First-principles data

optB86b-vdW gives Pt_Cu^0 in tetragonal CuPt4Nb5 in P4/mmm, #123 (supercell of 40 atoms) a density of states within about 0.4 eV of the Fermi energy of 0.734 states/eV per atom.
AM05 gives Pt_i^0 in monoclinic PdPt7Ge2Si6 in Pm, #6 (supercell of 32 atoms) a density of states within about 0.4 eV of the Fermi energy of 0.254 states/eV per atom.
DFT (PBEsol) predicts that cubic Rh7Yb4As6 in Im-3m, #229 (remark: doubtful) has a density of states within about 0.4 eV of the Fermi energy of 3.339 states/eV per atom and a spin polarisation in the vicinity of the Fermi level of -22.95 %.
DFT (r2SCAN) predicts that Au3Cu3Ga in P63/m has a density of states within about 0.4 eV of the Fermi energy of 0.275 states/eV per atom.
DFT (r2SCAN) gives Ta_Mo in cubic Mo4HfSc in F-43m, #216 (substitution level 1/16) a density of states within about 0.4 eV of the Fermi energy of 0.842 states/eV per atom.
DFT (r2SCAN) predicts that triclinic Ag2Cu2Pd7Ni in P1, #1 has a density of states within about 0.4 eV of the Fermi energy of 0.866 states/eV per atom, a spin polarisation in the vicinity of the Fermi level of -26.14 % and a largest on-site spin moment of 1.127 μ_B.
GAM predicts that orthorhombic Sn2Ti in Fddd, #70 has a density of states within about 0.4 eV of the Fermi energy of 0.781 states/eV per atom.
hybrid DFT (HSE06) gives Cd substituting for In (5-fold site) in Ba2Au4In3Sb in C222 (1 in 9) a density of states within about 0.4 eV of the Fermi energy of 0.424 states/eV per atom.
hybrid DFT (HSE06) gives v_Ir^0 in orthorhombic RhIrMoW in Pmmm, #47 (supercell of 32 atoms) a density of states within about 0.4 eV of the Fermi energy of 0.477 states/eV per atom.
OFR2 predicts that v_Ga^0 (5-fold site) in orthorhombic SnGa2ZnSr in Imm2, #44 (supercell of 25 atoms) has a density of states within about 0.4 eV of the Fermi energy of 0.307 states/eV per atom.
DFT (PBEsol) predicts that monoclinic CuAu3Mg in C2/c, #15 has a density of states within about 0.4 eV of the Fermi energy of 0.295 states/eV per atom.
r²SCAN+rVV10 gives hexagonal Ni7B3 in P63mc, #186 a density of states within about 0.4 eV of the Fermi energy of 0.558 states/eV per atom.
DFT (PBEsol) gives Lu_La (next to 3 As, 2 Bi and 1 Te) in triclinic BiLa6As3Te2 in P-1, #2 (substitution level 1/18) a density of states within about 0.4 eV of the Fermi energy of 0.385 states/eV per atom.
SCAN+rVV10 predicts that Ag_Pd^0 in cubic AgPd2Se4 in Fd-3m, #227 (supercell of 56 atoms) has a density of states within about 0.4 eV of the Fermi energy of 0.476 states/eV per atom.
AM05 gives triclinic Al2La3I2 in P-1, #2 a density of states within about 0.4 eV of the Fermi energy of 0.644 states/eV per atom.
DFT (PBEsol) predicts that Br_Te in tetragonal Ag3SiTe4 in I-42m, #121 (substitution level 1/16) has a density of states within about 0.4 eV of the Fermi energy of 0.424 states/eV per atom.
HISS predicts that a neutral Zn-on-Ir antisite (next to 12 Ir) in Ir7Zn in Fm-3m (32-atom cell) has a density of states within about 0.4 eV of the Fermi energy of 0.455 states/eV per atom.
SG4 gives monoclinic GaIrSrBa in Cm, #8 a density of states within about 0.4 eV of the Fermi energy of 0.829 states/eV per atom.
r²SCAN+SOC predicts that Be substituting for Ge in Hf3Ge2 in P4/mbm (1 in 12) has a density of states within about 0.4 eV of the Fermi energy of 0.638 states/eV per atom.
optB88-vdW gives Ga_Al (next to 6 Al, 2 Pt and 6 Ru) in orthorhombic Al4PtRu3 in Pmmm, #47 (substitution level 1/16) a density of states within about 0.4 eV of the Fermi energy of 0.517 states/eV per atom.
DFT (PBEsol) gives Zn_W in orthorhombic WHfSi in Pnma, #62 (substitution level 1/8) a density of states within about 0.4 eV of the Fermi energy of 0.390 states/eV per atom.
WC predicts that B11 TiAu in P4/nmm has a density of states within about 0.4 eV of the Fermi energy of 0.602 states/eV per atom.
DFT-LDA gives Ga_Ge (site 1 of 4) in triclinic Ge4C in P-1, #2 (substitution level 1/24) a density of states within about 0.4 eV of the Fermi energy of 0.101 states/eV per atom.
DFT (r2SCAN) predicts that Lu_Y (15-fold site) in orthorhombic Zn2AgY5 in Fmmm, #69 (substitution level 1/20) has a density of states within about 0.4 eV of the Fermi energy of 1.030 states/eV per atom.
DFT (r2SCAN) predicts that a neutral Bi vacancy (5-fold site) in Sr2Pd4GeBi3 in P-4m2 (30-atom cell) has a density of states within about 0.4 eV of the Fermi energy of 0.531 states/eV per atom.
vdW-DF predicts that Hf_Sc in cubic AlIrSc2 in Fm-3m, #225 (substitution level 1/16) has a density of states within about 0.4 eV of the Fermi energy of 0.457 states/eV per atom.
HSEsol gives v_P^0 in rhombohedral Fe3Mg2P in R-3m, #166 (supercell of 24 atoms) (remark: not the ground state; doubtful: the run may have ended in a false, metastable or unconverged electronic or spin state) a density of states within about 0.4 eV of the Fermi energy of 0.416 states/eV per atom and a spin polarisation in the vicinity of the Fermi level of -33.36 %.
HISS predicts that monoclinic ordered PtS0.25SeTe0.75 in Pm, #6 has a density of states within about 0.4 eV of the Fermi energy of 0.199 states/eV per atom.
DFT-LDA gives tetragonal ZnTiSc2N in P4/mmm, #123 a density of states within about 0.4 eV of the Fermi energy of 0.632 states/eV per atom.
DFT (r2SCAN) predicts that v_Al^0 (site 2 of 3) in monoclinic Al6Cu6Ca in C2/m, #12 (supercell of 26 atoms) has a density of states within about 0.4 eV of the Fermi energy of 0.326 states/eV per atom.
optB88-vdW gives Sc_Ta in tetragonal MoW2Ta in P4/mmm, #123 (substitution level 1/8) a density of states within about 0.4 eV of the Fermi energy of 0.484 states/eV per atom.
DFT (PBEsol) predicts that Zn_Al in cubic SnAlV6 in Pm-3, #200 (substitution level 1/4) has a density of states within about 0.4 eV of the Fermi energy of 1.395 states/eV per atom, a spin polarisation in the vicinity of the Fermi level of -6.90 %, a cell spin magnetic moment of 5.94 μ_B and a largest on-site spin moment of 0.206 μ_B.